DFT results

Mn2PCl (space group Cm) by GGA-PBEsol -> density of states within about 0.4 eV of the Fermi level 0.659 states/eV per atom, largest spin moment on one atom 3.182 μB
cobalt(II) bromide (CoBr2), sheet, +1.5% biaxial strain in its plane by MS2 -> largest spin moment on one atom 2.514 μB, energy relative to the unstrained cell 2.671 meV/atom, mean in-plane stress, positive in tension 0.779 N/m
Ba3O2Te (space group I4/mmm) by SevenNet-0 (machine-learned potential) -> lowest optical phonon at the zone centre (negative if imaginary) -118.2 cm⁻¹
intermetallic Fe3MnPtNi (space group P4mm), -2.25% biaxial strain in the (001) plane by PET-OMat-S (machine-learned potential) -> volume 11 Å³/atom
MnSe2O6 (space group P2_1/c), +3% uniaxial strain along [001], other dimensions held by LAK (remark: doubtful) -> electron effective mass 1.13 m_e
Si3C (space group P-4m2), +2.4% biaxial strain in the (001) plane by Tersoff (force field) -> volume 15 Å³/atom
lithium iron arsenide (LiFeAs) (space group P4/nmm), +0.5% uniaxial strain along [001] by GGA-PBEsol -> density of states within about 0.2 eV of the Fermi level 0.615 states/eV per atom, spin polarisation near the Fermi level -39.43 %, largest spin moment on one atom 0.342 μB, energy relative to the unstrained cell 0.071 meV/atom, uniaxial stress, positive in tension 0.403 GPa
TiGeO4 (space group F-43m) by GW (G0W0@PBE) -> calculated band gap 6.9 eV